crystal, space group, case, functional, strain-induced change in total energy [meV/atom], stress along the uniaxial loading direction (positive for tension) [GPa]
ordered Cs0.5K0.25Rb0.25CaSb, "I4mm, No. 107", "-1.5% strain along [100], no Poisson relaxation", vdW-DF-cx, 1.130, -0.599